| Formula | Space group | Functional | Bulk modulus K [GPa] |
|---|---|---|---|
| HfTiN | Cmmm | DFT-r2SCAN | 208 |
| GaNb3O9 | C2/c, #15 | DFT-r2SCAN | 21 |
| Li3RhAl4 | Im-3m, #229 | DFT-r2SCAN | 90 |
| MnAlB | C2/m, #12 | DFT-r2SCAN | 146 |
| La2MgTiO6 | P21/c, #14 | DFT-r2SCAN | 158 |
| Ge3P4 | P-43m | DFT-r2SCAN | 64 |
| Hf3ZrN | Pm, #6 | DFT-r2SCAN | 137 |
| CdAlSbTe | R3m, #160 | r2SCAN+rVV10 | 49 |
| orthorhombic LiGaS2 | - | DFT-r2SCAN | 47 |
| LaCo9Si4 | I4/mcm | DFT-r2SCAN | 191 |
| Zr2Mn3Ni | R-3m, #166 | DFT-r2SCAN | 109 |
| Mn3Fe26 | R3m, #160 | DFT-r2SCAN | 149 |